Calculated properties

Co₂MgYGe₂ (No. 164); r2SCAN; mean spins with what they induce (Co) 0.88 μB
BaK₆Br₈ (No. 225); r2SCAN+rVV10; distance to the next valence band 0.00 eV
PuCuCs₂I₆ (No. 12); r2SCAN+rVV10; magnetic moment 0.00 μB/atom
TbPmTl₂Se₄ (No. 10); r2SCAN+rVV10 (remark: 4f levels left out); energy above hull 2 meV/atom; density 7.29 g/cm³; formation energy with spin-orbit coupling -1.565 eV/atom
WTaB₃ (No. 63); r2SCAN; mean Bader charge (Ta) 1.57 e; mean Bader charge (W) 0.81 e; mean Bader charge (B) -0.79 e
double perovskite BiLuSr₂O₆; r2SCAN; mean Bader basin volume (Sr) 16.7 Å³; mean Bader basin volume (Lu) 11.6 Å³; mean Bader basin volume (Bi) 12.2 Å³; mean Bader basin volume (O) 14.7 Å³
ReGd₂O₅ (No. 85); r2SCAN; sizes of spin moments (with spin-orbit coupling, Gd) 6.83 μB
Sn₂Hf₂Sc₂C (No. 139); r2SCAN; states at the Fermi level per eV per atom of its element (Sc 3d) 1.05; states at the Fermi level per eV per atom of its element (Hf 5d) 1.12; states at the Fermi level per eV per atom of its element (Sn 5s) 0.005; states at the Fermi level per eV per atom of its element (Sn 5p) 0.17; states at the Fermi level per eV per atom of its element (C 2p) 0.073